Calculated properties

When Ir1 Ni1 Pt1 Zr1 (Pmmm) is calculated with HSE06 (remark: doubtful: the cells may be in different spin or electronic states, so their differences needn't come from the stated change), the density of states within about 0.2 eV of the Fermi level is 0.198 states/eV per atom, the shear modulus (Hill average) is 110.0 GPa and the Young's modulus (Hill average) is 282.2 GPa.
We ran HISS on C5 Mo2 Ta1 W2 (P3m1) and found that its density of states within about 0.2 eV of the Fermi level is 0.203 states/eV per atom.